## Hf₄Ni₃Cu (Pm)
OFR2 results
DOS near EF (about ±0.4 eV): 0.698 states/eV per atom

## Zr₂FeIn (P4/mmm)
PBEsol+SOC results
DOS near EF (about ±0.2 eV): 0.814 states/eV per atom
maximum site-projected spin moment: 1.008 μB
maximum magnitude of the site-projected orbital moment: 0.028 μB

## Co2Ni2Cu, (10-10) film, about 8 Å thick (on the ordered crystal's own axes), with Pt for the outermost Ni
HSE06 results
DOS near EF (about ±0.2 eV): 0.237 states/eV per atom
spin polarization near the Fermi level: -7.84 %
maximum site-projected spin moment: 2.248 μB

## TiW₂ (I4/mmm), (001)-oriented surface, 19.0 Å thick
r²SCAN+SOC results
surface energy γ: 4.58 J/m²

## stannite-type Cu₂HgGeS₄
SCAN results
median energy of optical transitions: 3.619 eV

## K₂LiBO₃ (P1), phosphorus-on-oxygen substitution (P_O) (site 3 of 3), substitution level 1/18
PBEsol results
ΔE_sub: 5.86 eV

## GeSi₂ (I4₁/amd), neutral silicon-on-germanium antisite defect (Si_Ge), supercell size: 30 atoms
PBEsol results
theoretical width of the largest electronic gap close to EF: 0.392 eV
theoretical ε(lowest unoccupied) − ε(highest occupied): 0.392 eV

## Ca2Fe2Ge2N (C2/m), (010) surface, 3.9 Å film
r²SCAN+rVV10 results
DOS near EF (about ±0.2 eV): 0.580 states/eV per atom

## Fe9AlGa2 (P-3m1)
SevenNet-l3i5 (machine-learned potential) results
atomic volume: 12.2 A^3/atom

## CaPb (P4/mmm)
r²SCAN+SOC results
DOS near EF (about ±0.2 eV): 0.320 states/eV per atom

## SrZnGa2 (Cmcm), (001) surface, 6.7 Å film
r2SCAN results
surface energy γ: 0.61 J/m²

## Ir₂Pt₂Ni (C2/m)
SevenNet-l3i5 (machine-learned potential) results
aggregate shear-wave velocity VS: 2.079 km/s
Debye temperature from elastic constants: 285.7 K

## AgAuPdSn (F4̄3m), (110)-oriented surface, 18.4 Å thick
HISS results
remark: doubtful: it includes the strain energy of another functional's geometry
surface energy γ: 0.81 J/m²

## Sc2Ni5Cu5 (Pmmm)
r²SCAN+rVV10 results
DOS near EF (about ±0.4 eV): 0.684 states/eV per atom

## In₃GaSeS₃ (Pm), lead-on-indium substitution (Pb_In) (next to 1 In and 3 S), substitution level 1/12
r²SCAN+rVV10 results
total spin magnetic moment of the cell: 1 μB
maximum site-projected spin moment: 0.176 μB

## PdAu₄ (I4/m)
PET-OMAD-S (machine-learned potential) results
atomic volume: 16.4 A^3/atom